Calculations on a surface Ti atom (bonded to 5 O, and to N of the adsorbate; 0.8 Å below the adsorbate-free surface's top heavy atom) beside intact adsorbed aniline on bare anatase TiO2(101) (coverage 0.86 per nm²) with HSE06 ΔSCF on r²SCAN+rVV10 geometries (remark: its calibration, in a metal, may not carry over; less sure, as electrons probably drifted into a level that the hole pulls down; less sure for a transition metal in a compound) yield a core-level Ti 2p3/2 binding energy (from the vacuum level of the adsorbate-free surface, calibrated to one measured line) of 463.49 eV.